Q: What does PBE0-D3(BJ)//ωB97X-D3(BJ) give for the gas-phase ion-pair formation e⁻ + 4-MeOC6H4NH2 → C6H6N⁺ (SMILES Nc1cc[c]cc1) + OCH3⁻ + e⁻ (parent molecule: 4-methoxyaniline) (remark: not checked against measurements)?
A: The thermochemical threshold energy at 0 K is 10.27 eV.

Task: estimate the r2SCAN-D4//ωB97X-D3(BJ) result for the reaction Mo(CO)(PF3)(g) + e⁻ → Mo(CO)⁻(g) + PF3(g) (remark: not checked against measurements; a ground state's spin is unsure).
Answer: thermochemical threshold energy at 0 K 0.88 eV

Q: What does ωB97M-V//ωB97X-D3(BJ) give for the gas-phase dissociative ionization e⁻ + GaCl2(NC4H8) → GaCl(NC4H8) + Cl⁺ + 2 e⁻ (ligand: pyrrolidino) (remark: not checked against measurements)?
A: The thermochemical threshold energy at 0 K is 17.35 eV.

Task: estimate the PBE0-D3(BJ)//ωB97X-D3(BJ) result for the reaction MoCl(CO)4(g) + e⁻ → MoCl(CO)3⁻(g) + CO(g) (remark: not checked against measurements).
Answer: thermochemical threshold energy at 0 K -2.32 eV

Task: estimate the B2GP-PLYP-D3(BJ)//ωB97X-D3(BJ) result for the dissociative attachment process e + MoH2Cl4 → H⁻ + MoHCl4 in the gas phase (remark: not checked against measurements; the neutral has a lower form).
Answer: thermochemical threshold energy at 0 K 1.03 eV

Q: What does ωB97M-V//ωB97X-D3(BJ) give for the gas-phase dissociative electron attachment e⁻ + WCl3(NH2) → WCl3 + NH2⁻ (remark: not checked against measurements)?
A: The thermochemical threshold energy at 0 K is 2.93 eV.

Q: What does ωB97M-V//ωB97X-D3(BJ) give for the reaction MoFCl4(g) + e⁻ → MoFCl3⁺(g) + Cl⁻(g) + e⁻ (remark: not checked against measurements)?
A: The thermochemical threshold energy at 0 K is 7.45 eV.

Task: estimate the PBE0-D3(BJ)//ωB97X-D3(BJ) result for the gas-phase dissociative electron attachment e⁻ + CaBr2 → CaBr⁻ + Br (remark: not checked against measurements).
Answer: thermochemical threshold energy at 0 K 3.09 eV

Q: What does PBE0-D3(BJ)//ωB97X-D3(BJ) give for the reaction SiF3(O2CH)(g) + e⁻ → SiF2(O2CH)⁺(g) + F⁻(g) + e⁻ (remark: not checked against measurements)?
A: The thermochemical threshold energy at 0 K is 10.64 eV.

Task: estimate the CCSD(T)//ωB97X-D3(BJ) result for the gas-phase dissociative ionization e⁻ + HfMeCl2 → HfCl2⁺ + CH3 + 2 e⁻ (remark: not checked against measurements).
Answer: thermochemical threshold energy at 0 K 10.65 eV

Task: estimate the r2SCAN-D4//ωB97X-D3(BJ) result for the gas-phase dissociative electron attachment e⁻ + Se(iPr)Cl → Se(iPr)⁻ + Cl (remark: not checked against measurements).
Answer: thermochemical threshold energy at 0 K 0.91 eV

Q: What does PBE0-D3(BJ)//ωB97X-D3(BJ) give for the gas-phase dissociative electron attachment e⁻ + InCl2(NEtMe) → InCl(NEtMe) + Cl⁻ (remark: not checked against measurements)?
A: The thermochemical threshold energy at 0 K is 0.08 eV.

Q: What does B2GP-PLYP-D3(BJ)//ωB97X-D3(BJ) give for the gas-phase dissociative electron attachment e⁻ + GeMe2(CF3) → GeMe2⁻ + CF3 (remark: not checked against measurements)?
A: The thermochemical threshold energy at 0 K is 1.62 eV.

Task: estimate the PBE0-D3(BJ)//ωB97X-D3(BJ) result for the dissociative attachment process e + C6F14 → F⁻ + CF3CF2CF2CF2CF2CF2 in the gas phase (parent molecule: perfluorohexane) (remark: not checked against measurements).
Answer: thermochemical threshold energy at 0 K 1.88 eV

Q: What does B2GP-PLYP-D3(BJ)//ωB97X-D3(BJ) give for gas-phase negative ion formation via e⁻ + C2F5Cl → C2F5⁻ + Cl (parent molecule: chloropentafluoroethane) (remark: not checked against measurements)?
A: The thermochemical threshold energy at 0 K is 1.69 eV.

Task: estimate the B2GP-PLYP-D3(BJ)//ωB97X-D3(BJ) result for the gas-phase dissociative electron attachment e⁻ + Rh(acac)3 → Rh(acac)2 + acac⁻ (acac: acetylacetonato) (remark: not checked against measurements).
Answer: thermochemical threshold energy at 0 K 0.32 eV

Q: What does B2GP-PLYP-D3(BJ)//ωB97X-D3(BJ) give for the gas-phase dissociative ionization e⁻ + c-C4H6F2 → C4H5F2 (SMILES FC1(F)[CH]CC1) + H⁺ + 2 e⁻ (parent molecule: 1,1-difluorocyclobutane) (remark: this method's mean absolute error is over its lab check's limit)?
A: The thermochemical threshold energy at 0 K is 17.80 eV.

Task: estimate the PBE0-D3(BJ)//ωB97X-D3(BJ) result for the dissociative attachment process e + MoF(NH2) → F⁻ + Mo(NH2) in the gas phase (remark: not checked against measurements; a structure keeps a stray imaginary mode).
Answer: thermochemical threshold energy at 0 K 2.24 eV

Task: estimate the CCSD(T)//ωB97X-D3(BJ) result for gas-phase negative ion formation via e⁻ + GaF2(OH) → GaF(OH)⁻ + F (remark: not checked against measurements).
Answer: thermochemical threshold energy at 0 K 2.83 eV

Q: What does B2GP-PLYP-D3(BJ)//ωB97X-D3(BJ) give for the reaction C2F5Cl(g) + e⁻ → CF2Cl⁻(g) + CF3(g) (parent molecule: chloropentafluoroethane) (remark: not checked against measurements)?
A: The thermochemical threshold energy at 0 K is 1.88 eV.

Q: What does ωB97M-V//ωB97X-D3(BJ) give for the gas-phase dissociative electron attachment e⁻ + Si(vinyl)F → Si(vinyl)⁻ + F (remark: not checked against measurements)?
A: The thermochemical threshold energy at 0 K is 5.37 eV.

Q: What does B2GP-PLYP-D3(BJ)//ωB97X-D3(BJ) give for the gas-phase ion-pair formation e⁻ + iBu → iPr⁺ + CH2⁻ + e⁻ (parent molecule: isobutyl radical) (remark: not checked against measurements)?
A: The thermochemical threshold energy at 0 K is 10.80 eV.

Q: What does ωB97M-V//ωB97X-D3(BJ) give for the gas-phase dissociative electron attachment e⁻ + InMe2(tBu) → InMe(tBu) + CH3⁻ (remark: not checked against measurements)?
A: The thermochemical threshold energy at 0 K is 2.62 eV.

Q: What does r2SCAN-D4//ωB97X-D3(BJ) give for the gas-phase dissociative ionization e⁻ + B(NMe2) → B⁺ + NMe2 + 2 e⁻ (remark: not checked against measurements)?
A: The thermochemical threshold energy at 0 K is 13.73 eV.

Task: estimate the PBE0-D3(BJ)//ωB97X-D3(BJ) result for the gas-phase ion-pair formation e⁻ + Sn(O)Me2 → Sn(O)Me⁺ (rearranged) + CH3⁻ + e⁻ (remark: not checked against measurements).
Answer: thermochemical threshold energy at 0 K 7.68 eV

Q: What does B2GP-PLYP-D3(BJ)//ωB97X-D3(BJ) give for the gas-phase dissociative electron attachment e⁻ + Sc(OH)3 → Sc(OH)2 + OH⁻ (remark: not checked against measurements)?
A: The thermochemical threshold energy at 0 K is 3.71 eV.

Task: estimate the CCSD(T)//ωB97X-D3(BJ) result for the gas-phase dissociative ionization e⁻ + SiF(OMe) → SiF + OCH3⁺ (rearranged) + 2 e⁻ (remark: not checked against measurements).
Answer: thermochemical threshold energy at 0 K 12.17 eV

Task: estimate the r2SCAN-D4//ωB97X-D3(BJ) result for the gas-phase ion-pair formation e⁻ + GaMe2(acac) → GaMe2⁺ + acac⁻ + e⁻ (acac: acetylacetonato) (remark: not checked against measurements).
Answer: thermochemical threshold energy at 0 K 7.91 eV

Q: What does PBE0-D3(BJ)//ωB97X-D3(BJ) give for the gas-phase ion-pair formation e⁻ + Zr(NH2)3(NMe2) → Zr(NH2)2(NMe2)⁺ + NH2⁻ + e⁻ (remark: not checked against measurements)?
A: The thermochemical threshold energy at 0 K is 9.03 eV.

Task: estimate the r2SCAN-D4//ωB97X-D3(BJ) result for the gas-phase dissociative ionization e⁻ + AlH2F → AlHF + H⁺ + 2 e⁻ (remark: not checked against measurements).
Answer: thermochemical threshold energy at 0 K 17.01 eV

Q: What does CCSD(T)//ωB97X-D3(BJ) give for Mn(OH)(g) + e⁻ → Mn(g) + OH⁻(g) (remark: not checked against measurements)?
A: The thermochemical threshold energy at 0 K is 1.57 eV.

Q: What does B2GP-PLYP-D3(BJ)//ωB97X-D3(BJ) give for the gas-phase dissociative ionization e⁻ + SiF2Cl → SiFCl + F⁺ + 2 e⁻ (remark: not checked against measurements)?
A: The thermochemical threshold energy at 0 K is 21.97 eV.